Computed values

compound	symmetry	case	theory	avg. 1NN radial relaxation around the defect (+ outward, − inward) [Å]	maximum displacement of a host atom from its unrelaxed position [Å]
ZrTi$_{2}$N$_{3}$	P-3m1, No. 164	neutral Zr$_{\mathrm{Ti}}$, 24 atoms/cell	r²SCAN	0.057	0.061
WTaSe3Te	P3m1	neutral Te vacancy, 24-atom cell	PBE+D3(BJ)	-0.174	0.219
WSSe	P-6m2, No. 187	neutral V$_{\mathrm{W}}$ (next to 6 S), 24 atoms/cell	rev-vdW-DF2	0.031	0.084
ordered Hf$_{0.25}$Zr$_{0.5}$Ti$_{0.25}$O$_{2}$	I-4, No. 82	neutral V$_{\mathrm{Zr}}$ (4-fold site), 24 atoms/cell	GGA-PBEsol	0.272	0.389
ordered Sb$_{2}$Se$_{1.5}$Te$_{1.5}$	P1, No. 1	neutral V$_{\mathrm{Sb}}$ (site 1 of 4), 30 atoms/cell	PBE+D3(BJ)	-0.064	0.167
MgZn$_{2}$O$_{3}$	P3m1, No. 156	neutral V$_{\mathrm{Mg}}$ (site 1 of 2), 36 atoms/cell	GGA-PBEsol	0.225	0.252
K2TaNbO6	Fm-3m	neutral K vacancy, 40-atom cell	r²SCAN	0.020	0.153
ordered Sb$_{0.5}$As$_{1.5}$In	P-6m2, No. 187	neutral In$_{\mathrm{Sb}}$, 24 atoms/cell	DFT-LDA	-0.027	0.030
TiNbC	P3m1, No. 156	neutral V$_{\mathrm{C}}$, 27 atoms/cell	GGA-PBEsol	0.071	0.105
TiTaAl$_{2}$	Pmmm, No. 47	neutral V$_{\mathrm{Ta}}$, 32 atoms/cell	GGA-PBEsol	-0.023	0.026
laitakarite (Bi$_{4}$Se$_{3}$)	-	neutral V$_{\mathrm{Se}}$ (6-fold site), 28 atoms/cell	PBE+D3(BJ)	-0.112	0.144
Mg$_{5}$ZnO$_{6}$	C2/m, No. 12	neutral V$_{\mathrm{O}}$ (next to 4 Mg and 2 Zn), 24 atoms/cell	GGA-PBE	-0.035	0.296